First-principles data

Within TASK, an O vacancy near the interface of amorphous SiO2 on amorphous InGaZnO4 (model 2) (3.2 Å into the amorphous InGaZnO4 from interface 1) (remark: one site in one model; shallow levels aren't counted; the defect moves or rebonds away from this site; a lower structure may be missing) is found to have a stable charge across the gap of amorphous InGaZnO4 of 2 e.